Relaxed structures from a DFT study of a Ga vacancy near the interface of Al2O3 on In0.5Ga0.5As(110)

They can include metastable forms and reference structures, such as a clean host or a free molecule. Learned potentials proposed many of the starting structures, and made any amorphous part.

A periodic cell (Al60As54Ga29H4In24O90, charge +1), relaxed in r2SCAN:
261
Lattice="11.849 0 0 0 12.4576 0 0.4713 -0.3127 30.4117" pbc="T T T"
As 1.635 4.129 0.127
As 1.603 8.229 0.164
As 7.334 8.263 0.171
As 1.615 12.432 0.298
As 7.804 4.15 0.413
Ga 3.072 6.195 0.469
Ga 9.055 1.905 0.616
Ga 8.878 6.46 0.649
Ga 8.916 10.027 0.714
Ga 2.745 2.095 0.832
Ga 2.716 10.291 0.788
As 7.717 12.282 0.779
H 8.526 12.302 2.059
In 0.207 4.133 2.337
In 0.267 8.218 2.421
In 6.088 4.175 2.453
As 10.425 6.204 2.545
In 6.041 8.21 2.46
In 0.152 12.347 2.479
As 10.476 2.027 2.598
As 4.442 2.118 2.592
As 4.407 6.168 2.569
As 10.431 10.234 2.628
As 4.381 10.252 2.59
In 5.817 12.391 2.645
Ga 8.934 2.016 4.554
As 1.675 4.113 4.566
As 7.646 4.122 4.57
Ga 9.035 6.191 4.618
As 1.733 8.217 4.607
As 7.617 8.235 4.584
Ga 8.989 10.3 4.64
As 1.71 12.4 4.613
As 7.583 12.381 4.618
Ga 3.043 2.052 4.654
Ga 3.116 6.154 4.656
Ga 3.061 10.304 4.681
As 10.319 2.012 6.621
In 6.032 4.084 6.632
In 0.132 -0.063 6.706
In 6.005 -0.042 6.694
As 4.424 2.029 6.71
In 0.129 4.1 6.688
As 4.447 6.16 6.74
As 10.373 6.163 6.705
In 0.122 8.24 6.666
In 6.07 8.23 6.712
As 4.448 10.311 6.728
As 10.373 10.327 6.689
As 7.649 -0.008 8.749
As 7.651 4.041 8.727
As 1.68 -0.025 8.816
Ga 3.053 2.036 8.769
As 9.142 2.015 8.807
As 1.65 4.064 8.826
Ga 3.045 6.141 8.788
Ga 9.089 6.137 8.828
As 1.705 8.243 8.761
As 7.717 8.244 8.784
Ga 3.055 10.336 8.773
Ga 9.089 10.357 8.796
As 4.528 10.34 10.749
As 4.499 6.14 10.79
In 6.082 8.227 10.83
In 11.956 8.243 10.845
As 10.482 10.533 10.829
In 6.049 0.031 10.872
In 11.926 0.467 10.893
As 4.394 2.026 10.894
In 11.901 3.539 10.93
In 6.063 4.023 10.865
As 10.481 5.954 10.883
Ga 3.123 6.142 12.836
Ga 3.168 10.336 12.795
Ga 9.005 10.354 12.802
As 1.774 -0.061 12.889
As 1.766 4.064 12.93
Ga 9.081 6.175 12.925
As 7.68 8.235 12.908
As 1.786 8.25 12.867
As 7.626 -0.018 12.975
As 7.618 4.144 12.998
Ga 3.134 2.01 13.073
Ga 8.782 2.051 13.421
As 10.287 10.278 14.849
As 4.599 10.386 14.804
In 11.904 12.301 14.849
As 4.407 6.177 14.95
In 11.995 8.329 14.927
In 0.237 4.136 15.039
As 10.458 6.183 15
In 6.054 8.216 15.001
As 10.53 2.032 15.075
As 4.497 2.004 15.178
In 6.027 4.105 15.169
In 6.233 -0.024 15.31
Ga 2.652 6.467 16.681
Ga 3.089 10.352 16.712
As 1.645 -0.077 16.911
Ga 8.925 10.242 16.91
Ga 2.823 2.049 17.028
As 7.958 3.818 17.001
Ga 9.036 6.016 17.016
As 1.448 8.524 17.123
As 7.581 8.054 17.158
As 1.528 4.277 17.321
As 7.813 -0.051 17.422
Ga 9.66 1.693 17.41
H 4.086 10.502 17.929
H 7.141 4.021 18.261
O 3.603 6.63 18.327
O 10.33 9.985 18.275
O 10.864 2.83 18.481
O 3.406 1.446 18.901
O 9.987 5.543 18.865
O 10.483 0.502 19.006
O 4.985 4.055 19.144
Al 11.366 4.456 19.128
Al 10.974 11.342 19.197
Al 2.11 0.134 19.286
Al 3.793 5.273 19.407
Al 3.859 7.835 19.585
Al 7.034 8.432 19.611
O 5.157 9.016 19.566
Al 9.735 9.093 19.711
O 8.044 9.863 19.674
O 0.783 11.182 19.72
O 8.755 7.651 19.863
Al 11.191 1.831 19.988
Al 4.026 2.674 20
O 6.264 11.556 20.063
O 2.773 4.073 20.237
O 3.192 11.259 20.226
O 1.116 1.351 20.282
Al 8.996 6.019 20.256
O 2.285 8.351 20.343
Al 4.851 10.602 20.32
O 5.938 2.284 20.415
Al 6.245 4.001 20.405
O 0.7 5.684 20.405
O 7.346 5.375 20.536
O 4.512 6.489 20.535
Al 1.87 10.096 20.525
O 11.281 8.536 20.651
O 10.065 10.745 20.748
Al 6.309 0.661 20.768
O 10.948 3.602 20.765
Al 8.087 11.182 20.763
Al 0.776 7.382 20.896
O 8.045 0.512 21.099
O 6.689 7.936 21.385
Al 1.656 4.598 21.504
Al 5.932 6.309 21.613
O 10.666 1.169 21.682
O 3.551 2.137 21.684
Al 1.864 1.771 21.814
O 5.444 4.487 21.924
O 9.817 5.924 21.877
Al 11.167 9.944 21.967
O 5.232 0.395 22.081
O 1.177 9.958 22.145
O 4.965 10.17 22.094
Al 9.006 1.391 22.231
Al 10.197 4.192 22.26
O 7.749 10.469 22.391
O 1.138 3.186 22.536
Al 6.443 9.241 22.544
O 8.735 3.125 22.608
O 2.618 5.43 22.721
O 0.558 7.065 22.705
O 1.414 0.482 22.97
Al 4.817 1.958 23.009
Al 10.618 7.141 23.008
Al 11.466 0.407 23.062
O 5.191 6.583 23.181
O 10.407 8.87 23.167
Al 4.745 11.585 23.237
Al 4.319 5.016 23.349
O 11.022 11.229 23.294
O 8.927 0.42 23.711
O 11.124 4.378 23.734
Al 1.952 9.652 23.71
O 2.879 8.17 23.822
O 6.441 1.946 23.896
Al 1.953 6.609 23.919
Al 7.943 11.368 23.951
Al 7.582 3.284 24.113
O 4.266 3.404 24.057
O 3.199 10.877 24.136
O 4.083 0.717 24.168
O 6.121 8.731 24.179
O 6.242 11.663 24.192
Al 0.459 2.983 24.316
O 11.171 1.547 24.369
Al 4.515 7.644 24.406
Al 2.34 0.554 24.5
O 6.916 4.744 24.647
O 10.118 6.709 24.631
Al 10.701 10.022 24.594
O 3.587 6.019 24.916
O 0.682 9.667 24.905
O 2.054 2.226 24.973
O 8.847 10.249 24.954
Al 9.493 1.261 25.23
Al 5.983 0.639 25.285
O 8.812 2.904 25.347
Al 11.224 5.329 25.275
O 0.897 6.39 25.394
Al 3.685 2.784 25.595
O 12.08 3.831 25.875
Al 6.543 8.509 25.897
O 2.05 -0.214 26.05
O 7.709 0.447 25.962
Al 3.32 11.011 25.973
O 7.513 7.01 26.067
O 4.809 8.175 26.128
Al 9.263 7.029 26.163
O 5.009 1.795 26.349
Al 6.842 5.308 26.277
O 4.923 11.467 26.315
O 10.76 10.315 26.367
Al 3.772 5.604 26.649
O 2.983 3.982 26.752
O 10.184 5.642 26.769
O 2.51 9.698 26.824
Al 0.642 9.941 26.764
Al 8.97 10.093 26.785
O 10.078 1.403 26.88
O 7.123 9.816 26.928
Al 8.976 3.045 27.15
O 5.366 5.427 27.077
Al 1.173 6.815 27.143
Al 1.313 3.665 27.273
O 9.438 8.367 27.292
O 2.891 6.956 27.44
O 7.726 4.307 27.473
Al 3.727 8.559 27.522
O 12.138 8.273 27.581
Al 7.911 0.333 27.728
Al 5.746 10.73 27.702
Al 1.753 0.309 27.826
O 0.938 1.964 27.823
O 0.73 5.272 27.957
O 0.487 11.449 27.96
O 9.067 11.459 27.981
Al 4.954 1.209 28.096
Al 11.08 1.847 28.238
O 6.274 -0.126 28.308
O 3.385 0.553 28.262
O 8.024 1.988 28.265
O 10.394 3.496 28.316
Al 10.845 5.201 28.357
O 4.721 9.58 28.493
Al 10.658 8.247 28.623
Al 6.935 3.324 28.839
Al 10.714 11.473 28.785
O 5.416 2.575 29.037
O 10.498 6.599 29.358
O 10.687 0.703 29.503
O 10.573 9.805 29.495
H 4.629 5.888 29.748

A periodic cell (Al60As54Ga29H4In24O90, charge +3), relaxed in HSE06:
261
Lattice="11.849 0 0 0 12.4576 0 0.4713 -0.3127 30.4117" pbc="T T T"
As 1.659 4.136 0.12
As 1.621 8.215 0.162
As 7.335 8.255 0.158
As 1.643 12.438 0.283
As 7.815 4.133 0.399
Ga 3.097 6.193 0.459
Ga 9.069 1.898 0.587
Ga 8.885 6.454 0.618
Ga 8.93 10.014 0.687
Ga 2.777 2.102 0.813
Ga 2.734 10.288 0.755
As 7.755 12.272 0.804
H 8.581 12.292 2.077
In 0.223 4.128 2.303
In 6.112 4.167 2.427
In 0.285 8.212 2.399
In 6.052 8.207 2.431
In 0.173 12.348 2.439
As 10.45 6.197 2.514
As 10.502 2.023 2.58
As 4.471 2.115 2.592
As 4.441 6.159 2.559
As 10.464 10.232 2.597
As 4.406 10.251 2.566
In 5.833 12.387 2.611
Ga 8.949 2.011 4.516
As 1.692 4.107 4.539
As 7.671 4.117 4.548
As 7.65 8.235 4.54
Ga 3.061 2.048 4.63
Ga 3.142 6.144 4.628
Ga 9.055 6.19 4.562
As 1.768 8.212 4.582
Ga 3.085 10.308 4.641
Ga 9.011 10.301 4.585
As 1.727 12.399 4.586
As 7.602 12.379 4.59
In 0.115 -0.066 6.63
As 10.323 2.009 6.624
In 0.105 4.1 6.605
In 6.079 4.059 6.604
In 0.168 8.24 6.623
In 6.108 8.23 6.64
As 10.403 10.308 6.646
In 6.053 -0.024 6.666
As 4.447 2.027 6.706
As 4.519 6.154 6.697
As 10.402 6.182 6.662
As 4.517 10.314 6.673
As 1.776 -0.048 8.68
As 7.7 0.017 8.736
As 7.7 4.007 8.713
As 1.753 4.082 8.678
Ga 9.074 6.149 8.726
Ga 3.148 6.185 8.73
As 1.744 8.244 8.729
As 7.693 8.239 8.749
Ga 3.157 10.294 8.708
Ga 9.075 10.335 8.698
Ga 3.143 2.03 8.802
As 9.209 2.013 8.822
As 4.556 10.343 10.743
In 6.119 4.043 10.848
As 4.532 6.136 10.785
In 0.17 8.244 10.823
In 6.101 8.229 10.825
As 10.363 10.343 10.821
In 0.472 12.03 10.847
In 6.102 0.008 10.854
As 4.468 2.026 10.894
In 0.469 4.457 10.872
As 10.366 6.145 10.878
Ga 3.244 10.308 12.829
Ga 3.202 6.179 12.871
As 7.648 8.229 12.932
As 1.81 8.252 12.864
Ga 8.977 10.333 12.896
As 1.814 -0.08 13.006
As 7.624 -0.028 12.982
Ga 3.201 2.002 13.033
As 1.821 4.075 13.025
As 7.623 4.146 13
Ga 9.058 6.191 13.023
Ga 8.74 2.045 13.487
As 4.634 10.376 14.84
In 12.022 8.323 14.927
As 10.299 10.254 14.893
In 11.868 12.292 14.936
As 4.426 6.182 14.992
As 10.461 6.203 15.042
As 10.523 2.029 15.094
In 12.041 4.142 15.09
In 6.07 8.214 15.056
As 4.494 2.017 15.17
In 6.036 4.11 15.17
In 6.23 -0.011 15.323
Ga 2.642 6.458 16.717
Ga 3.089 10.33 16.723
As 1.685 -0.076 16.906
As 7.943 3.826 16.997
Ga 8.913 10.248 16.962
Ga 2.818 2.068 17.053
Ga 9.023 6.024 17.075
As 1.438 8.521 17.122
As 7.582 8.07 17.194
As 1.51 4.276 17.329
As 7.803 -0.034 17.425
Ga 9.662 1.693 17.454
H 4.09 10.468 17.936
H 7.069 4.022 18.215
O 10.317 10.002 18.302
O 3.588 6.635 18.354
O 10.847 2.848 18.5
O 3.384 1.473 18.898
O 9.958 5.556 18.877
O 10.485 0.517 19.002
O 4.983 4.068 19.163
Al 11.338 4.474 19.173
Al 10.957 11.354 19.236
Al 2.095 0.142 19.305
Al 3.808 5.293 19.448
Al 3.848 7.853 19.604
O 5.147 9.034 19.584
Al 7.018 8.455 19.652
Al 9.722 9.11 19.743
O 8.034 9.882 19.696
O 0.777 11.196 19.717
O 8.737 7.667 19.869
Al 11.179 1.845 20.009
Al 4.012 2.69 20.014
O 6.251 11.573 20.079
O 2.761 4.097 20.234
O 3.179 11.262 20.22
O 1.103 1.362 20.287
Al 8.973 6.039 20.28
O 2.261 8.36 20.333
O 5.92 2.295 20.431
Al 6.229 4.011 20.439
O 0.672 5.686 20.401
Al 4.841 10.618 20.35
O 7.331 5.383 20.549
O 4.513 6.517 20.549
Al 1.854 10.104 20.532
O 11.265 8.544 20.663
Al 6.291 0.673 20.797
O 10.914 3.609 20.778
O 10.058 10.753 20.77
Al 8.059 11.193 20.799
Al 0.756 7.388 20.905
O 8.027 0.522 21.114
O 6.681 7.952 21.41
Al 1.645 4.614 21.51
Al 5.923 6.325 21.636
O 10.648 1.175 21.683
O 3.53 2.152 21.685
Al 1.845 1.786 21.823
O 5.424 4.509 21.936
O 9.802 5.935 21.886
Al 11.16 9.948 21.992
O 5.194 0.401 22.087
O 1.167 9.962 22.149
O 4.95 10.181 22.111
Al 8.992 1.402 22.244
Al 10.172 4.202 22.277
O 7.731 10.483 22.418
O 1.12 3.203 22.53
O 8.715 3.133 22.619
Al 6.427 9.257 22.574
O 2.606 5.445 22.721
O 0.546 7.064 22.702
O 1.392 0.5 22.974
Al 4.791 1.964 23.019
Al 10.61 7.148 23.022
Al 11.445 0.416 23.069
O 5.175 6.594 23.195
O 10.404 8.875 23.187
O 11.017 11.236 23.306
Al 4.722 11.596 23.254
Al 4.302 5.03 23.363
O 8.92 0.428 23.716
O 11.112 4.387 23.735
Al 1.935 9.662 23.723
O 2.86 8.179 23.834
O 6.418 1.949 23.894
Al 1.942 6.616 23.925
Al 7.925 11.389 23.983
Al 7.557 3.284 24.126
O 4.247 3.411 24.056
O 3.177 10.89 24.14
O 4.061 0.728 24.176
O 6.1 8.734 24.197
O 6.22 11.675 24.196
Al 0.442 2.994 24.312
O 11.152 1.563 24.364
Al 4.495 7.652 24.416
Al 2.319 0.566 24.502
O 10.101 6.706 24.633
Al 10.69 10.036 24.611
O 6.889 4.738 24.66
O 3.567 6.025 24.918
O 0.666 9.684 24.916
O 2.035 2.238 24.971
O 8.843 10.268 24.966
Al 9.482 1.276 25.227
Al 5.961 0.648 25.285
Al 11.211 5.335 25.274
O 8.788 2.906 25.355
O 0.881 6.394 25.392
Al 3.67 2.788 25.592
O 7.688 0.443 25.95
O 12.062 3.837 25.868
Al 6.525 8.495 25.911
O 2.033 -0.202 26.049
Al 3.299 11.024 25.977
O 7.494 7 26.073
O 4.792 8.169 26.137
Al 9.241 7.021 26.158
Al 6.818 5.301 26.288
O 4.903 11.469 26.317
O 4.99 1.799 26.351
O 10.748 10.311 26.389
O 2.97 3.988 26.747
Al 3.757 5.612 26.65
O 10.167 5.64 26.763
O 2.496 9.708 26.825
Al 0.633 9.943 26.771
Al 8.953 10.087 26.789
O 10.059 1.402 26.875
O 7.106 9.807 26.931
O 5.345 5.427 27.087
Al 1.16 6.813 27.139
Al 8.952 3.04 27.154
Al 1.301 3.668 27.253
O 9.42 8.359 27.284
O 2.874 6.961 27.443
O 7.696 4.292 27.482
Al 3.709 8.565 27.519
O 12.131 8.27 27.582
Al 7.889 0.327 27.713
Al 5.727 10.724 27.695
Al 1.738 0.321 27.814
O 0.924 1.975 27.822
O 0.719 5.267 27.951
O 0.48 11.461 27.96
O 9.044 11.458 27.978
Al 4.937 1.196 28.089
Al 11.065 1.851 28.222
O 6.258 -0.135 28.303
O 3.366 0.552 28.267
O 8.008 1.974 28.265
O 10.374 3.495 28.313
Al 10.834 5.196 28.338
O 4.7 9.582 28.496
Al 10.644 8.244 28.602
Al 6.914 3.302 28.837
Al 10.698 11.473 28.752
O 5.403 2.545 29.055
O 10.488 6.594 29.346
O 10.674 0.707 29.489
O 10.56 9.804 29.475
H 4.673 5.89 29.753

A periodic cell (Al60As54Ga29H4In24O90, charge +2, net moment 1 μB), relaxed in HSE06:
261
Lattice="11.849 0 0 0 12.4576 0 0.4713 -0.3127 30.4117" pbc="T T T"
As 1.649 4.133 0.134
As 1.618 8.218 0.174
As 7.341 8.255 0.172
As 1.632 12.433 0.295
As 7.814 4.133 0.407
Ga 3.092 6.191 0.473
Ga 9.069 1.898 0.605
Ga 8.89 6.453 0.635
Ga 8.935 10.014 0.703
Ga 2.761 2.097 0.836
Ga 2.726 10.288 0.79
As 7.753 12.271 0.81
H 8.576 12.289 2.085
In 0.221 4.128 2.329
In 6.109 4.165 2.445
In 0.285 8.209 2.42
As 10.446 6.196 2.534
In 6.057 8.204 2.453
In 0.168 12.346 2.462
As 10.497 2.022 2.595
As 4.467 2.112 2.598
As 4.438 6.159 2.571
As 4.406 10.247 2.587
As 10.461 10.228 2.617
In 5.833 12.385 2.632
Ga 8.948 2.007 4.542
Ga 3.062 2.044 4.648
As 1.691 4.104 4.557
As 7.665 4.114 4.563
Ga 3.14 6.14 4.649
Ga 9.054 6.185 4.596
As 1.76 8.207 4.603
As 7.639 8.229 4.57
Ga 9.009 10.294 4.616
As 1.725 12.393 4.6
As 7.599 12.372 4.607
Ga 3.082 10.301 4.668
As 10.329 2.005 6.634
In 0.126 4.092 6.648
In 6.071 4.063 6.625
In 0.149 8.232 6.647
In 6.044 -0.039 6.686
As 4.452 2.021 6.71
As 4.493 6.144 6.728
As 10.395 6.163 6.692
In 6.092 8.221 6.68
As 4.494 10.309 6.708
As 10.396 10.311 6.673
In 0.128 12.387 6.663
As 1.74 -0.041 8.733
As 7.69 4.011 8.729
As 1.729 8.236 8.744
Ga 3.112 10.303 8.746
As 7.689 0.004 8.751
Ga 3.107 2.029 8.782
As 9.197 2.007 8.829
As 1.706 4.062 8.751
Ga 9.088 6.139 8.788
Ga 3.098 6.154 8.768
As 7.704 8.233 8.769
Ga 9.083 10.335 8.751
As 4.548 10.339 10.749
As 4.522 6.13 10.79
In 6.093 8.223 10.831
In 12.005 8.229 10.834
As 10.428 10.413 10.827
In 0.251 0.024 10.861
In 6.08 0.016 10.864
As 4.432 2.019 10.897
In 0.2 3.91 10.897
In 6.095 4.023 10.856
As 10.438 6.048 10.883
Ga 3.157 6.157 12.847
Ga 3.204 10.319 12.809
Ga 8.99 10.337 12.849
As 1.798 8.249 12.869
As 7.66 8.227 12.924
As 1.794 -0.067 12.962
As 7.626 -0.028 12.979
As 1.792 4.063 12.983
As 7.621 4.142 12.997
Ga 9.072 6.181 12.967
Ga 3.17 2.007 13.061
Ga 8.768 2.046 13.447
As 4.618 10.383 14.821
In 12.006 8.322 14.926
As 10.296 10.265 14.871
In 11.882 12.299 14.902
As 4.414 6.175 14.967
As 10.458 6.191 15.018
In 6.057 8.213 15.029
As 10.527 2.033 15.088
In 12.063 4.138 15.068
As 4.501 2.012 15.177
In 6.035 4.109 15.164
In 6.233 -0.016 15.314
Ga 2.646 6.46 16.699
Ga 3.089 10.336 16.717
As 1.673 -0.076 16.907
Ga 8.921 10.246 16.936
Ga 2.822 2.063 17.044
As 7.944 3.825 16.995
Ga 9.024 6.023 17.043
As 1.44 8.521 17.119
As 7.579 8.068 17.177
As 1.512 4.276 17.328
As 7.807 -0.041 17.421
Ga 9.656 1.693 17.431
H 4.085 10.476 17.937
H 7.086 4.029 18.225
O 3.592 6.633 18.342
O 10.319 9.997 18.294
O 10.844 2.84 18.493
O 3.388 1.465 18.902
O 9.963 5.551 18.872
O 10.485 0.51 19.001
Al 11.34 4.464 19.15
O 4.978 4.064 19.156
Al 10.961 11.349 19.222
Al 2.097 0.14 19.295
Al 3.797 5.287 19.43
Al 3.848 7.848 19.591
Al 7.021 8.448 19.633
O 5.147 9.028 19.577
Al 9.722 9.106 19.731
O 8.034 9.876 19.691
O 0.775 11.191 19.718
O 8.741 7.662 19.865
Al 11.181 1.839 19.997
Al 4.013 2.687 20.01
O 6.252 11.57 20.074
O 2.763 4.091 20.236
O 3.18 11.261 20.221
O 1.105 1.358 20.285
Al 8.978 6.033 20.268
O 2.267 8.358 20.334
Al 4.842 10.613 20.337
O 5.924 2.295 20.426
Al 6.229 4.011 20.425
O 0.682 5.69 20.404
O 7.332 5.382 20.543
O 4.507 6.509 20.54
Al 1.857 10.101 20.525
O 11.266 8.543 20.66
Al 6.295 0.672 20.785
O 10.926 3.608 20.77
O 10.057 10.75 20.762
Al 8.065 11.191 20.785
Al 0.761 7.389 20.901
O 8.03 0.52 21.11
O 6.679 7.949 21.397
Al 1.644 4.612 21.505
Al 5.92 6.322 21.622
O 10.651 1.175 21.679
O 3.535 2.148 21.684
Al 1.849 1.784 21.817
O 5.426 4.505 21.928
O 9.804 5.933 21.88
Al 11.162 9.947 21.98
O 5.207 0.403 22.084
O 1.17 9.96 22.145
O 4.954 10.182 22.103
Al 8.996 1.4 22.237
Al 10.181 4.201 22.266
O 7.734 10.48 22.408
O 1.124 3.2 22.529
O 8.723 3.131 22.614
Al 6.43 9.254 22.559
O 2.604 5.441 22.72
O 0.548 7.068 22.702
O 1.397 0.499 22.971
Al 4.798 1.964 23.013
Al 10.612 7.148 23.013
Al 11.45 0.416 23.063
O 5.176 6.59 23.185
O 10.407 8.876 23.181
Al 4.73 11.596 23.245
O 11.02 11.236 23.297
Al 4.302 5.027 23.35
O 8.923 0.428 23.712
O 11.116 4.386 23.73
Al 1.94 9.662 23.715
O 2.864 8.179 23.828
O 6.424 1.952 23.893
Al 1.944 6.617 23.92
Al 7.93 11.385 23.969
Al 7.567 3.284 24.119
O 4.253 3.412 24.052
O 3.183 10.89 24.135
O 4.066 0.727 24.169
O 6.107 8.731 24.186
O 6.228 11.675 24.191
Al 0.447 2.992 24.307
O 11.157 1.56 24.361
Al 4.499 7.65 24.407
Al 2.325 0.566 24.498
O 10.107 6.708 24.628
Al 10.696 10.036 24.601
O 6.905 4.741 24.655
O 3.57 6.025 24.912
O 0.673 9.685 24.91
O 2.041 2.237 24.968
O 8.848 10.269 24.958
Al 9.485 1.274 25.224
Al 5.968 0.648 25.281
Al 11.216 5.335 25.269
O 8.795 2.906 25.351
O 0.885 6.396 25.39
Al 3.675 2.789 25.587
O 7.694 0.447 25.949
O 12.069 3.838 25.863
Al 6.53 8.497 25.9
O 2.037 -0.203 26.045
Al 3.304 11.024 25.972
O 7.502 7.002 26.069
O 4.797 8.169 26.126
Al 9.249 7.023 26.155
O 4.992 1.797 26.345
Al 6.826 5.302 26.283
O 4.909 11.47 26.309
O 10.753 10.31 26.378
Al 3.761 5.612 26.643
O 2.973 3.988 26.742
O 10.174 5.642 26.76
O 2.501 9.708 26.82
Al 0.636 9.944 26.765
Al 8.96 10.089 26.782
O 10.065 1.403 26.872
O 7.113 9.809 26.919
O 5.35 5.429 27.074
Al 1.164 6.814 27.137
Al 8.959 3.04 27.15
Al 1.304 3.667 27.252
O 9.427 8.362 27.281
O 2.879 6.962 27.436
O 7.704 4.294 27.479
Al 3.716 8.564 27.511
O 12.134 8.272 27.579
Al 7.897 0.328 27.712
Al 5.736 10.726 27.686
Al 1.742 0.319 27.816
O 0.928 1.974 27.819
O 0.723 5.268 27.947
O 0.482 11.458 27.956
O 9.052 11.458 27.973
Al 4.941 1.198 28.086
Al 11.069 1.85 28.224
O 6.265 -0.134 28.296
O 3.372 0.549 28.262
O 8.018 1.976 28.263
O 10.381 3.496 28.308
Al 10.837 5.199 28.339
O 4.713 9.579 28.48
Al 10.648 8.245 28.605
Al 6.926 3.304 28.839
Al 10.703 11.473 28.761
O 5.412 2.55 29.04
O 10.492 6.595 29.344
O 10.677 0.705 29.489
O 10.564 9.804 29.477
H 4.659 5.886 29.757
